Computed values

r2SCAN ΔSCF on r2SCAN+rVV10 geometries predicts that a surface Hf atom (bonded to 7 O and H; 2.0 Å below the adsorbate-free surface's top heavy atom) beside intact adsorbed SiH3(NEt2) on hydroxylated monoclinic HfO2(-111), with 2.3 terminal OH and 2.3 bridging OH per nm² (coverage 0.76 per nm²) (remark: its lab check passed, but had no case like this; its calibration, in a metal, may not carry over; less sure for a transition metal in a compound) has a BE(Hf 4f7/2) relative to E_vac of the surface prior to adsorption (single-line experimental calibration) of 21.42 eV.